Computed values

Calculations on TaCoSi (F-43m, cubic) with WC (remark: doubtful) yield a hole mass (harmonic mean over directions) of 0.648 m_e.
Calculations on In4GaScP6 (Pmm2) with PET-OMAD-S (machine-learned potential) yield a bulk modulus of 67 GPa.
With TPSS, we obtain for Cd₂WNbN₄ (P-6m2, hexagonal) (P = 10 GPa) a volume of 11.4 Å³ per atom.
Calculations on TbMnSb₂ (P4/nmm, tetragonal) (+1.2% (001) biaxial strain) with PET-OMat-S (machine-learned potential) yield a volume of 24.3 Å³ per atom.
Calculations on Na₂InBiBr₆ (R3, rhombohedral) with r2SCAN yield a formation energy of -1.31 eV per atom.
Calculations on ordered ScSbSe₁.₅Te₁.₅ (Imm2, orthorhombic) with HSE06 (remark: doubtful: it includes the strain energy of another functional's geometry) yield a formation energy of -0.65 eV per atom.
Calculations on NaScS₂ (R-3m, rhombohedral) (ε = +3% along [11-20], all other strain components zero) with optPBE-vdW yield an energy relative to the unstrained cell of 5.999 meV/atom and a uniaxial stress, positive in tension of 3.303 GPa.
Calculations on GaBPAs (R3m, rhombohedral) (+2.4% (0001) biaxial strain) with HSE06 yield a computed band gap of 1.59 eV.